[PET-MAD-S 1.6+D3(BJ) (machine-learned potential)] monoclinic Br₃ClSb₄Se₄ in Cm, No. 8: lowest optical phonon frequency at Γ (imaginary shown as negative) = 24.49 1/cm
[DFT-PBEsol] Li3BN2 in P42/mnm, at 10 GPa: lowest optical phonon frequency at Γ (imaginary shown as negative) = 119.0 1/cm
[DFT (r2SCAN)] rhombohedral Al₂B₄Hf₃ in R32, No. 155, -0.8% [1-100] uniaxial strain: lowest optical phonon frequency at Γ (imaginary shown as negative) = 114.8 1/cm
[DFT-PBEsol] NiGaO3 in P63/mmc, +1% biaxial strain in the (11-20) plane, other dimensions held: lowest optical phonon frequency at Γ (imaginary shown as negative) = 86.44 1/cm
[DFT-PBEsol] tetragonal AlInMg₂Sr in I4mm, No. 107: lowest optical phonon frequency at Γ (imaginary shown as negative) = 91.40 1/cm, phonon contribution to the basal-plane electrical resistivity at 300 K = 18.20 μΩ-cm, c-axis electron-phonon resistivity at 300 K = 16.75 μΩ-cm, dimensionless electron–phonon coupling λel-ph = 0.355, electronic mean free path ℓ at 300 K = 9.117 nm
[hybrid DFT (HSE06)] Ga2Si2O7 in Fd-3m, on the lattice of In2Si2O7: lowest optical phonon frequency at Γ (imaginary shown as negative) = -162.0 1/cm
[DFT-PBEsol] orthorhombic PSb₃Ti₄ in Cmmm, No. 65: lowest optical phonon frequency at Γ (imaginary shown as negative) = 33.19 1/cm
[DFT (LDA)] CsRbS2 in Imm2: lowest optical phonon frequency at Γ (imaginary shown as negative) = 58.15 1/cm
[PET-MAD-S 1.6 (machine-learned potential)] MgHg2Zn3S6 in P3m1: lowest optical phonon frequency at Γ (imaginary shown as negative) = 21.06 1/cm
[DFT-PBEsol] rhombohedral PtTi₄ in R-3m, No. 166, keeping the V₄Pt lattice: lowest optical phonon frequency at Γ (imaginary shown as negative) = 182.7 1/cm
[MACE-MPA-0 (machine-learned potential)] orthorhombic Pd₂V in Cmcm, No. 63, keeping the VCu₂ lattice: lowest optical phonon frequency at Γ (imaginary shown as negative) = 148.3 1/cm
[PET-MAD-S 1.6 (machine-learned potential)] rhombohedral Al₄As₃GaN₂ in R3m, No. 160, ε_biax = +1.5% in the (0001) plane: lowest optical phonon frequency at Γ (imaginary shown as negative) = 55.14 1/cm
[DFT (r2SCAN)] monoclinic H₂K₂Se in C2/c, No. 15, keeping the K₂H₂Te lattice: lowest optical phonon frequency at Γ (imaginary shown as negative) = -106.7 1/cm
[DFT-PBEsol] InB4N3P2 in Imm2: lowest optical phonon frequency at Γ (imaginary shown as negative) = -118.0 1/cm
[DFT-PBEsol] Cs3AuF6 in P-1, at 4 GPa: lowest optical phonon frequency at Γ (imaginary shown as negative) = 38.15 1/cm
[hybrid DFT (HSE06)] Zr3SnO8 in P-43m: lowest optical phonon frequency at Γ (imaginary shown as negative) = 123.0 1/cm
[hybrid DFT (HSE06)] rhombohedral Pb₄SSnTe₄ in R-3m, No. 166, +2% biaxial (10-10) strain at constant perpendicular cell length: lowest optical phonon frequency at Γ (imaginary shown as negative) = -50.84 1/cm
[SevenNet-0 (machine-learned potential)] tetragonal Hf₂KO₆Sr in P4/mmm, No. 123: lowest optical phonon frequency at Γ (imaginary shown as negative) = -61.42 1/cm
[PET-OMAD-S (machine-learned potential)] hexagonal LaSiZn in P-6m2, No. 187: lowest optical phonon frequency at Γ (imaginary shown as negative) = 78.11 1/cm
[DFT (r2SCAN)] La3MnSb in P4mm: lowest optical phonon frequency at Γ (imaginary shown as negative) = -111.5 1/cm
[SevenNet-0 (machine-learned potential)] hexagonal KLiS in P-6m2, No. 187: lowest optical phonon frequency at Γ (imaginary shown as negative) = 99.96 1/cm
[r2SCAN+rVV10] tetragonal Hf₃Se₂ in I4/mmm, No. 139: lowest optical phonon frequency at Γ (imaginary shown as negative) = 73.29 1/cm
[DFT-PBEsol] monoclinic HgSe₂TeZn₂ in Cm, No. 8 (remark: doubtful: it relaxed to a cell whose proportions differ from the given one's by over 8%): lowest optical phonon frequency at Γ (imaginary shown as negative) = 21.30 1/cm
[HISS] orthorhombic GaO₄Ta in Cmmm, No. 65: lowest optical phonon frequency at Γ (imaginary shown as negative) = 108.6 1/cm